At the HSE06 on r2SCAN+rVV10 geometries level, ZB Ga₀.₇₅Sc₀.₂₅N containing 12.5% indium (cation basis) (zero external stress, random alloy modelled by one Ga₃₀Sc₁₂In₆N₄₈ SQS) (remark: this method missed its lab check) shows a calculated energy band gap (counting any defect levels) of 3.15 eV.
According to transition-state theory on ωB97M-V//r2SCAN+rVV10, acetic acid adsorbed on native oxide of molybdenum, modeled as amorphous MoO₃ with 4.1 OH per nm² (1.46 nm² surface unit cell) (remark: not checked against measurements; one patch of a glass that a learned potential made) has a kB T² d ln k_des/dT for molecular desorption at 250 °C of 0.90 eV, a log10 k_des (k_des in s⁻¹) for desorption of the intact molecule at 150 °C of 6.8, a log10 k_des (k_des in s⁻¹) for desorption of the intact molecule at 250 °C of 8.9, a log10 k_des (k_des in s⁻¹) for desorption of the intact molecule at 350 °C of 10.2 and a log10 k_des (k_des in s⁻¹) for desorption of the intact molecule at 450 °C of 11.2.
At the PBEsol on r2SCAN geometries level, an interstitial lithium atom (Liᵢ) in WC [P6̄m2, No. 187] (remark: not checked against measurements) shows a solution energy of Li relative to bulk Li of 2.56 eV.
According to PBEsol (partly with r2SCAN force constants) + T-matrix and Boltzmann transport, a substitutional calcium impurity at the aluminum site (Ca_Al) in sapphire (Al₂O₃) (1×10²⁰ cm⁻³ of defects in the -1 charge state, neglecting phonon-carrier scattering) (remark: the same calculation in r2SCAN missed its lab check on dopants that give free carriers; the defect's scattering is probably a little low) has a mean defect-induced phonon scattering rate at 2 THz of 0.56 ns⁻¹, a mean defect-induced phonon scattering rate at 3 THz of 3.6 ns⁻¹, a mean defect-induced phonon scattering rate at 4 THz of 22 ns⁻¹, a mean defect-induced phonon scattering rate at 6 THz of 140 ns⁻¹, a mean defect-induced phonon scattering rate at 8 THz of 110 ns⁻¹ and a mean defect-induced phonon scattering rate at 12 THz of 150 ns⁻¹.
According to rev-vdW-DF2, Ru(Me-amd)2(CO)2 adsorbed on Ru(10-15) precovered with 5.9 CO per nm² (1.69 nm² cell, Me-amd: N,N'-dimethylacetamidinate) has a nearest-neighbor distance from adsorbate Ru to surface Ru of 3.04 Å, a d_min(N–Ru), adsorbate N to surface Ru of 2.00 Å, a d_min(C–Ru), adsorbate C to surface Ru of 2.04 Å, a d_min(O–Ru), adsorbate O to surface Ru of 2.33 Å, a longest intra-adsorbate Ru-N bond length of 2.41 Å and a longest intra-adsorbate C-N bond length of 1.48 Å.
At the B2GP-PLYP-D3(BJ)//ωB97X-D3(BJ) level, the gas-phase dissociative electron attachment e⁻ + Cu(nacnac)(NH3) → Cu(NH3) + nacnac⁻ (nacnac: N,N'-dimethyl-2,4-pentanediiminato) (remark: not checked against measurements) shows a 0 K thermochemical threshold energy of 2.20 eV.
At the DFT-PBEsol level, the Σ13 (111) twist grain boundary in diamond-cubic Si (remark: not checked against measurements) shows an EGB of 0.511 J/m2.
According to r2SCAN-D4//ωB97X-D3(BJ), the process e⁻ + Ta(NH₂)₄ → Ta(NH₂)₃ + NH₂⁻ (dissociative attachment, gas phase) (remark: not checked against measurements) has a 0 K thermochemical threshold energy of 3.40 eV.
According to ωB97M-V/SMD//B3LYP-D4, neutral Ge–Si bond hydrolysis in GeH(OH)₂–SiH₃ (SiGe cluster model) in water (microsolvated by 3 additional waters, in pure water, direct adduct-free channel) (remark: this method missed its lab check; ωB97M-V's barriers for Ge and SiGe are far above those from measured etch rates) has a Δ‡G at 25 °C (greatest increase from the reactants or any preceding local minimum) of 165.2 kJ mol⁻¹ and a log10 of the per-bond transition state theory rate in s⁻¹ at 25 °C in pure H2O of -16.1.
According to PBE0-D3(BJ)//ωB97X-D3(BJ), the gas-phase dissociative electron attachment e⁻ + isoprene → CH2CHC(CH2)2 + H⁻ (parent molecule: 2-methyl-1,3-butadiene) (remark: not checked against measurements) has a 0 K thermochemical threshold energy of 3.08 eV.
According to B2GP-PLYP-D3(BJ)//ωB97X-D3(BJ), the gas-phase dissociative electron attachment e⁻ + SnMeBr2 → SnMeBr + Br⁻ (remark: not checked against measurements) has a 0 K thermochemical threshold energy of -1.26 eV.
At the CCSD(T)//ωB97X-D3(BJ) level, the reaction Ir(CO)(PF₃)(g) + e⁻ → Ir(PF₃)⁺(g) + CO(g) + 2e⁻ (remark: not checked against measurements) shows a 0 K thermochemical threshold energy of 10.26 eV.